First-principles data

HSE predicts that a Ge vacancy near the interface of pseudomorphic Si0.5Ge0.5 on Si(001) (4.9 Å into the Si0.5Ge0.5 from interface 1, at a site bonded to 2 Ge + 2 Si) (remark: one site in one model; this method missed its lab check; includes rebonding) has a vertical charge transition level above the Si0.5Ge0.5 VBM (charge -2 → -1) of 0.26 eV, a relaxation energy after the vertical transition from charge -2 to -1 of 0.27 eV and a configuration coordinate displacement ΔQ for the -1/-2 transition of 8.1 amu^½ Å.